{"formula": "melt-quenched amorphous HfSiO (atomic ratio Hf:Si:O = 16.7:16.7:66.7)", "case": "substitutional Cd impurity at the Si site (Cd_Si)", "xc": "HSE06", "remark": "this method failed its lab check; a learned potential made the glass", "standard deviation of the (0/-1) trap level above E_V among sites [eV]": 0.19, "standard deviation of the (-1/-2) trap level above E_V among sites [eV]": 0.48, "standard deviation of the (0/-2) trap level above E_V among sites [eV]": 0.29}
{"formula": "amorphous La36Ge9Te55 oxide", "xc": "r²SCAN+rVV10", "remark": "a learned potential made the glass", "constant-volume specific heat (harmonic approximation, 500 K) [J/g·K]": 0.410, "constant-volume specific heat (harmonic approximation, 600 K) [J/g·K]": 0.421}
{"formula": "amorphous Zr43Ta37Hf13Si7 oxide", "xc": "r²SCAN+rVV10", "remark": "a learned potential made the glass", "mass density [g/cc]": 6.67}
{"formula": "melt-quenched amorphous LaSiO (atomic ratio La:Si:O = 18.2:18.2:63.6)", "case": "substitutional C impurity at the O site (C_O), ⟨…⟩ over sites", "xc": "HSE06", "remark": "this method missed its lab check; a learned potential made the glass", "vertical level position in the gap measured from E_V, charge change -2 to -1 [eV]": 2.58, "E_CBM − ε_vert(-2→-1) [eV]": 3.25}